Simulation summary

At the r2SCAN meta-GGA level, Ag2HgO4 in I41/a shows a distance to the next valence band of 0.01 eV.
According to r2SCAN meta-GGA, BaScReO6 in P312 has a distance to the next valence band of 0.22 eV.
At the r2SCAN+rVV10 level, NaAg2SbS4 in I-42m shows a distance to the next valence band of 0.10 eV.
According to r2SCAN+rVV10, C9H10N2O4 in P-1 has a distance to the next valence band of 0.00 eV.